{"compound": "CaAl₂SnO₆", "space_group": "R32, #155", "method": "PBEsol", "remark": "doubtful", "reciprocal of the direction-averaged inverse hole effective mass [mₑ]": 1.918}
{"compound": "Mg₃H₄O₅", "space_group": "P-3m1, #164", "system": "+0.8% strain applied along the [1-100] axis", "method": "PBEsol+D3", "reciprocal of the direction-averaged inverse hole effective mass [mₑ]": 1.183}
{"compound": "CaAl2ZrO6", "space_group": "R32", "method": "PBE", "reciprocal of the direction-averaged inverse hole effective mass [mₑ]": 0.982}
{"compound": "BAl5P6", "space_group": "Cm", "method": "PBE+D3(BJ)", "reciprocal of the direction-averaged inverse hole effective mass [mₑ]": 0.409}
{"compound": "K₄TiCO₆", "space_group": "C2, #5", "method": "PBEsol", "remark": "doubtful", "reciprocal of the direction-averaged inverse hole effective mass [mₑ]": 2.543}
{"compound": "SnGeSSe", "space_group": "Pm, #6", "system": "(001) in-plane biaxial strain of -1.5%", "method": "r²SCAN+rVV10", "reciprocal of the direction-averaged inverse hole effective mass [mₑ]": 0.298, "E(ε) − E(0) [meV per atom]": 3.060, "mean in-plane normal stress in the tension-positive convention [GPa]": -1.407}
{"compound": "GaAl₃N₄", "space_group": "Cm, #8", "method": "PBEsol", "reciprocal of the direction-averaged inverse hole effective mass [mₑ]": 0.694}
{"compound": "LiSbCr4O8", "space_group": "Imm2", "method": "PW91", "remark": "doubtful", "reciprocal of the direction-averaged inverse hole effective mass [mₑ]": 1.608}
{"compound": "Cu₂GaBTe₄", "space_group": "I-4, #82", "method": "r²SCAN", "reciprocal of the direction-averaged inverse hole effective mass [mₑ]": 0.259}
{"compound": "Al₂PSb", "space_group": "P3m1, #156", "system": "-1% strain applied along the [11-20] axis", "method": "r²SCAN", "reciprocal of the direction-averaged inverse hole effective mass [mₑ]": 0.284, "E(ε) − E(0) [meV per atom]": 0.830, "longitudinal stress in uniaxial tension (+) or compression (−) [GPa]": -1.083}
{"compound": "Pb3VMnO8", "space_group": "R3m", "method": "PBEsol", "remark": "doubtful", "reciprocal of the direction-averaged inverse hole effective mass [mₑ]": 2.163}
{"compound": "B3 BeS", "method": "PBEsol+D3(BJ)-ATM", "reciprocal of the direction-averaged inverse hole effective mass [mₑ]": 0.448}
{"compound": "berlinite (AlPO4)", "space_group": "P3121", "system": "+3% uniaxial strain along [11-20]", "method": "GLLB-SC", "remark": "doubtful", "reciprocal of the direction-averaged inverse hole effective mass [mₑ]": 5.094}
{"compound": "MgAl₂HfO₆", "space_group": "R32, #155", "method": "LDA", "reciprocal of the direction-averaged inverse hole effective mass [mₑ]": 0.820}
{"compound": "ZrSSe", "space_group": "C2/m, #12", "system": "using the SnSSe cell parameters", "method": "PBE+D3(BJ)", "reciprocal of the direction-averaged inverse hole effective mass [mₑ]": 0.347}
{"compound": "YAl₃N₄", "space_group": "P3m1, #156", "method": "r²SCAN", "reciprocal of the direction-averaged inverse hole effective mass [mₑ]": 0.822}
{"compound": "TiSi₂O₆", "space_group": "C2, #5", "system": "-1.2% strain applied along the [010] axis", "method": "PBE", "reciprocal of the direction-averaged inverse hole effective mass [mₑ]": 2.721, "E(ε) − E(0) [meV per atom]": 0.543, "longitudinal stress in uniaxial tension (+) or compression (−) [GPa]": -0.606}
{"compound": "KH₂PO₃S", "space_group": "Cm, #8", "system": "(100) in-plane biaxial strain of +2%", "method": "PBE", "remark": "doubtful", "reciprocal of the direction-averaged inverse hole effective mass [mₑ]": 7.570}
{"compound": "H4ScNF4", "space_group": "I4/mcm", "system": "at 6 GPa", "method": "r²SCAN+D3(BJ)", "remark": "doubtful", "reciprocal of the direction-averaged inverse hole effective mass [mₑ]": 1.412}
{"compound": "LuYAl2O6", "space_group": "P4/mmm", "system": "at 1.5 GPa", "method": "PBEsol", "reciprocal of the direction-averaged inverse hole effective mass [mₑ]": 0.726}
{"compound": "NaGaTe₂", "space_group": "I4/mcm, #140", "system": "external pressure of 1 GPa", "method": "r²SCAN", "reciprocal of the direction-averaged inverse hole effective mass [mₑ]": 0.479}
{"compound": "Hf₃SnO₈", "space_group": "Pm-3m, #221", "method": "LDA", "reciprocal of the direction-averaged inverse hole effective mass [mₑ]": 0.879}
{"compound": "Ga₃PAs₂", "space_group": "P3m1, #156", "method": "r²SCAN+D3(BJ)", "reciprocal of the direction-averaged inverse hole effective mass [mₑ]": 0.138}
{"compound": "NiAs-type BaO", "space_group": "P6₃/mmc, #194", "method": "LDA", "remark": "doubtful", "reciprocal of the direction-averaged inverse hole effective mass [mₑ]": 1.096}
{"compound": "TiSiO₄", "space_group": "F-43m, #216", "method": "BLYP", "remark": "doubtful", "reciprocal of the direction-averaged inverse hole effective mass [mₑ]": 1.664}
{"compound": "Cs₂ClBr", "space_group": "P4mm, #99", "system": "under biaxial strain of -1.5% in the (001) plane, other dimensions fixed", "method": "PBE", "remark": "doubtful", "reciprocal of the direction-averaged inverse hole effective mass [mₑ]": 1.809}
{"compound": "Ga4Te3Se", "space_group": "P3m1", "system": "+1.5% biaxial strain in the (0001) plane", "method": "PBE+D3(BJ)", "remark": "doubtful: the gap is so narrow that the bands may be inverted", "reciprocal of the direction-averaged inverse hole effective mass [mₑ]": 0.165}
{"compound": "SrPbGeO₄", "space_group": "P2₁2₁2₁, #19", "system": "(010) in-plane biaxial strain of +2.25%", "method": "PBE", "remark": "doubtful", "reciprocal of the direction-averaged inverse hole effective mass [mₑ]": 2.157}
{"compound": "Hf₃S₄Se₂", "space_group": "P3m1, #156", "method": "GLLB-SC", "reciprocal of the direction-averaged inverse hole effective mass [mₑ]": 0.361}
{"compound": "In4GaAlP6", "space_group": "Cm", "method": "PBEsol", "reciprocal of the direction-averaged inverse hole effective mass [mₑ]": 0.175, "arithmetic mean of the Voigt and Reuss shear moduli [GPa]": 36.52, "modulus of elasticity (Hill average) [GPa]": 93.82}
{"compound": "KAgO", "space_group": "I4/mmm, #139", "method": "PBEsol", "reciprocal of the direction-averaged inverse hole effective mass [mₑ]": 3.018}
{"compound": "ScAlN2", "space_group": "P4/mmm", "system": "-0.8% biaxial strain in the (110) plane", "method": "LDA", "reciprocal of the direction-averaged inverse hole effective mass [mₑ]": 0.245, "E(ε) − E(0) [meV per atom]": 1.983, "mean in-plane normal stress in the tension-positive convention [GPa]": -4.176}